r2SCAN run on ScHfRuZn in P4mm, #99 finished: field gradient Vzz (Zn) = 1.38 ×10²¹ V/m², field gradient's asymmetry (Zn) = 0.00, quadrupole coupling size (Zn) = 4.07 MHz, highest NQR line (Zn) = 1.22 MHz